First-principles data

According to r²SCAN shifted to the HSE06 gap, orthorhombic Y$_2$InO$_4$Br (Cmcm) has a real part of the refractive index for E ∥ a at 589 nm of 1.98, a n (E ∥ b, λ = 589 nm) of 1.98 and a n (E ∥ c, λ = 589 nm) of 1.97.

According to r²SCAN+rVV10, orthorhombic La$_2$SiAs (Cmcm) has a La 5d PDOS at E$_F$ (states/eV/La atom) of 0.68, a La 4f PDOS at E$_F$ (states/eV/La atom) of 0.051, a Si 3p PDOS at E$_F$ (states/eV/Si atom) of 0.18, an As 4s PDOS at E$_F$ (states/eV/As atom) of 0.002 and an As 4p PDOS at E$_F$ (states/eV/As atom) of 0.052.

According to r²SCAN, orthorhombic SrMg$_5$Zn$_3$ (Cmcm) has a ⟨q$_{Bader}$⟩(Sr) of 1.41 e, a ⟨q$_{Bader}$⟩(Mg) of 1.30 e and a ⟨q$_{Bader}$⟩(Zn) of -2.64 e.

At the HSE06 level, monoclinic Li$_2$YbGeO$_2$S$_2$ (C2) shows a theoretical band gap of 2.30 eV.

At the r²SCAN level, cubic RbCaCoH$_6$ (F$\bar{4}$3m) shows a highest nuclear quadrupole resonance frequency of hydrogen of 0.051 MHz.

At the r²SCAN+U level, monoclinic Tl$_2$Mn$_3$O$_8$ (C2/m) shows a formation energy per atom of -1.51 eV per atom.

At the r²SCAN level, cubic MgZrIr$_2$ (Fm$\bar{3}$m) (remark: metallic, and in good metals electrons carry most of the heat) shows a Pugh's ductility index (B/G) of 2.05, a longitudinal sound velocity v$_L$ of 5.01 km/s, a transverse sound velocity of 2.72 km/s, an average elastic wave velocity v$_m$ of 3.03 km/s, a Debye characteristic temperature of 357 K and an amorphous limit of the lattice thermal conductivity of 0.91 W/m·K.

At the r²SCAN level, monoclinic CaTiGeO$_5$ (C2/c) shows an EFG V$_{zz}$ (Ca) of 4.85 ×10²¹ V/m², an asymmetry parameter of the electric field gradient at Ca of 0.23, an absolute value of eQV_zz/h at the calcium nucleus of 4.79 MHz, a highest nuclear quadrupole resonance frequency of calcium of 1.02 MHz, an EFG V$_{zz}$ (Ti) of -7.80 ×10²¹ V/m² and an asymmetry parameter of the electric field gradient at Ti of 0.39.

According to r²SCAN+rVV10, orthorhombic LiH$_6$I (Immm) has a theoretical E$_g$^dir of 5.30 eV and a theoretical band-gap energy (incl. SOC) of 5.09 eV.

According to r²SCAN, monoclinic Sc$_2$RuGeSi (C2/m) has an interband contribution to ε$_2$ at 3 eV of 15 and an interband contribution to ε$_2$ at 5 eV of 9.0.

According to r²SCAN+rVV10, rhombohedral NaBiSe$_2$ (R$\bar{3}$m) has a per-atom electron population of the occupied Bi(6s) states of 2.0, a DOS-weighted average of E − E$_{VBM}$ over occupied Bi 6s states of -9.84 eV, a per-atom electron population of the occupied Bi(6p) states of 2.3, a per-atom electron population of the occupied Se(4p) states of 4.8 and a DOS-weighted average of E − E$_{VBM}$ over occupied Se 4p states of -1.77 eV.

At the r²SCAN level, CaLaAl3O7 (P21) shows a m* of holes at 7° from the a-axis of 3.6 m_0, a hole mass 7° off the ab-plane normal of 9.0 m_0 and a m*$_h$,b of 15 m_0.

According to r²SCAN, monoclinic La$_3$Rh$_7$As$_4$ (C2/m) has an absorption cross section per particle volume (C$_{abs}$/V) for a small sphere immersed in water, 400 to 700 nm of 15 μm²/μm³ and an absorption cross section per particle volume (C$_{abs}$/V) for a small sphere immersed in water, 700 to 1350 nm of 4.8 μm²/μm³.

According to r²SCAN, Dy2Se3 (Pnma) has an average volume of dysprosium atoms by Bader partitioning of 16.3 Å^3 and an average volume of selenium atoms by Bader partitioning of 29.8 Å^3.

According to r²SCAN+rVV10, Ba4AsPBr2 (P2/m) has a ⟨q$_{Bader}$⟩(Ba) of 1.37 e, a ⟨q$_{Bader}$⟩(As) of -1.86 e, a ⟨q$_{Bader}$⟩(P) of -1.90 e and a ⟨q$_{Bader}$⟩(Br) of -0.85 e.

At the r²SCAN+rVV10 level, C4H8AsOPS2 (P-1) shows an elastic modulus c$_{44}$ of 11.1 GPa, an elastic modulus c$_{55}$ of 6.7 GPa, an elastic modulus c$_{66}$ of 9.7 GPa, an elastic modulus c$_{14}$ of 0.5 GPa, an elastic modulus c$_{15}$ of 1.0 GPa and an elastic modulus c$_{16}$ of -1.7 GPa.

At the r²SCAN+rVV10 level, monoclinic BaSn$_6$Bi$_2$ (C2/m) shows an elastic modulus c$_{44}$ of 14.1 GPa, an elastic modulus c$_{55}$ of 13.7 GPa, an elastic modulus c$_{66}$ of 18.7 GPa, an elastic modulus c$_{15}$ of 12.2 GPa, an elastic modulus c$_{25}$ of 3.2 GPa and an elastic modulus c$_{35}$ of -4.5 GPa.

At the r²SCAN+U+rVV10 level, RbMnI2Cl (P4/mmm) shows an in-plane electron effective mass m*$_{ab}$ of 0.28 m_0 and an electron effective mass along c of 0.40 m_0.

According to r²SCAN, tetragonal CoPt$_6$Zn (P4/mmm) has a shortest Co–Pt bond length of 2.73 Å, a shortest Pt–Pt bond length of 2.73 Å and a shortest Pt–Zn bond length of 2.74 Å.

At the HSE06 level, Rb3Bi3NpS8 (R-3m) shows a theoretical E$_g$^dir of 2.37 eV.

At the r²SCAN level, trigonal Ti$_3$FeCo$_2$ (P$\bar{3}$m1) shows an ω$_p$ of 4.03 eV, an rms Fermi velocity ⟨v_F²⟩^(1/2) of 4.20 ×10⁵ m/s, a figure of merit ρ$_{0λ}$ of 13.3 ×10⁻¹⁶ Ω m², a plasma frequency along the direction where it is lowest of 3.88 eV, a largest principal plasma frequency of 4.10 eV and a ρ$_{0λ}$ along the best axis of 12.9 ×10⁻¹⁶ Ω m².

According to r²SCAN, cubic ScPdCuGa (F$\bar{4}$3m) has a formation energy per atom of -0.62 eV per atom.

According to r²SCAN, Hf3Mn2Ga6 (Pmmn) has a bulk modulus of 111 GPa.

At the r²SCAN+rVV10 level, Cs2PbPdCl6 (Fm-3m) shows a m$_e$* of 2.30 m_0.